Within r2SCAN+rVV10, a zero-bias junction of FE Hf₀.₅Zr₀.₅O₂(001) (Pca2_1) with O-terminated RuO₂(100) on both sides (8 cation planes thick, ordered alloy, rutile RuO2 strained to fit the film, abrupt single-domain model, polarization counted from cubic fluorite, with 1 O removed for each outermost cation at its top interface, polarized away from the top interface, at the interface that the polarization points toward) (remark: not checked against measurements; an electrode reconstructed; the film reconstructed here) is found to have an area-normalised count of contacts from film zirconium to electrode ruthenium of 7.6 per nm², a d_min(Zr_film–Ru_electrode) of 2.91 Å and an average Zr(film)–Ru(electrode) bond length of 3.20 Å.